First-principles data

## amorphous InGaZnO4 with a low mass density of 5.24 g cm⁻³, O atom (bonded to 2 In, 1 Ga and 1 Zn; 3.69 Å from the defect) at interstitial H (charge +1; as a hydroxyl; nearest metals In at 2.6 Å, In at 2.7 Å, Ga at 3.0 Å, Ga at 3.1 Å and Zn at 3.1 Å)
LAK on r2SCAN geometries results
remark: such values missed their lab check; a learned potential made the glass
quadrupole coupling C_Q of ¹⁷O: 1.70 MHz

## amorphous multicomponent oxide with In, Ga and Zn cations in a mole ratio of 4:2:3, O atom (bonded to 1 In, 1 Ga and 1 Zn at 1.79 to 2.03 Å), melt-quench model no. 6, without defects
LAK on r2SCAN geometries results
remark: such values missed their lab check; a learned potential made the glass
quadrupole coupling C_Q of ¹⁷O: 5.34 MHz

## amorphous oxide of In and Zn in the atomic ratio 1:3, O atom (bonded to 4 Zn; 3.21 Å from the defect) at interstitial H (charge +1; as a hydroxyl; nearest metals Zn at 2.1 Å, Zn at 2.4 Å, In at 2.6 Å, In at 2.7 Å and Zn at 2.7 Å)
r²SCAN results
remark: such values missed their lab check; a learned potential made the glass; includes a lasting rearrangement of the glass
quadrupole coupling C_Q of ¹⁷O: 4.10 MHz
field-gradient asymmetry η: 0.47

## In2O3 with an amorphous structure, O atom (bonded to 3 In; 3.54 Å from the defect) at an O vacancy (charge 0; the missing O was bonded to 4 In; nearest metals In at 1.6 Å, In at 1.8 Å, In at 2.2 Å, In at 2.5 Å and In at 3.6 Å)
LAK on r2SCAN geometries results
remark: such values missed their lab check; a learned potential made the glass
quadrupole coupling C_Q of ¹⁷O: 4.00 MHz

## amorphous In-Ga-Zn oxide (In:Ga:Zn = 1:2:1), O atom (bonded to 1 In, 1 Ga and 1 Zn; to 1 In, 1 Ga and 2 Zn without the defect; 3.92 Å from the defect) at an O vacancy holding two H (charge 0; as two H on metals; the missing O was bonded to 1 In, 2 Ga and 1 Zn; nearest metals Ga at 1.8 Å, Ga at 2.1 Å, In at 2.1 Å, Zn at 2.6 Å and Zn at 3.6 Å)
LAK on r2SCAN geometries results
remark: such values missed their lab check; a learned potential made the glass
quadrupole coupling C_Q of ¹⁷O: -4.29 MHz